HSE06 gives the (110) surface of Pd4Te (P-421c) (11.4 Å film) (remark: doubtful: it includes the strain energy of another functional's geometry) an E_surf of 1.11 J/m^2.

PET-OMAD-S (machine-learned potential) gives La₂Zn₂SiGe (C2/m) a cell volume per atom of 22.0 Å^3/atom.

r2SCAN+SOC gives the (101) IrAuSn₄ surface (P4/mmm) (film thickness 11.3 Å) a computed Eg of 0.00 eV.

LDA gives BaPdMnGa (Cm) a mean density of states in a window of roughly ±0.4 eV centred on EF of 0.754 states/eV per atom, a spin polarization near the Fermi level of -27.57 % and a maximum site-projected spin moment of 3.625 μB.

r²SCAN predicts that a neutral Al self-interstitial (Alᵢ) in Mg₁₄CuAl (P-6m2) (simulation box of 48 atoms) has a mean density of states in a window of roughly ±0.4 eV centred on EF of 0.356 states/eV per atom.

HSE06 gives a slab cut parallel to the (110) plane of AuZn₂Ga (~7 Å thick, outermost Au replaced by Hf) a mean density of states in a window of roughly ±0.2 eV centred on EF of 0.400 states/eV per atom.

r²SCAN predicts that Co substituting for Ru (Co_Ru) in RuI₃ (ruthenium(III) iodide) (P6₃/mcm) (site fraction 1/6) has a spin polarization near the Fermi level of -17.12 %, a total magnetic moment per cell of 0.943 μB and a maximum site-projected spin moment of 0.709 μB.

HLE17 gives Be₂Sn₂PAs₃ (C2) a computed Eg of 1.30 eV.